Within DFT-r2SCAN, Pd₁₁Ag₂₄Te (space group Cm, #8) is found to have a density of 10.75 g/cm³, an energy above competing phases of 31 meV/atom, a cohesive energy of 3.30 eV/atom and a states at Fermi level of 0.29 per eV per atom.